First-principles data

Task: estimate the PBE+U result for NaMn3Fe2O8 [R3m].
Answer: magnetization M 0.86 μB/atom

Q: What does DFT (PBE) give for PbSiGe2 [P3m1] (in the unit cell of SnSiGe2)?
A: The wavenumber of the lowest-lying optical phonon at the Brillouin zone centre (negative if imaginary) is 26.67 cm-1.

Q: What does DFT (PBE) give for CaSrZr2O6 [Amm2] (remark: doubtful: it includes the strain energy of another functional's geometry)?
A: The formation energy per atom is -3.20 eV atom⁻¹.

Task: estimate the DFT (PBE) result for BaZrAl4Ge4 [P2/m] (-1.5% equibiaxial strain in (001)).
Answer: density of electronic states g(E) within roughly 0.2 eV on either side of the Fermi level 0.398 states/eV per atom and mean in-plane normal stress in the tension-positive convention -1.307 GPa